Simulation summary

Formula  Space group  Method  Remark  Formation enthalpy [eV atom⁻¹]
MgCu2SiS4  I-42m  HSE  doubtful: it includes the strain energy of another functional's geometry  -0.8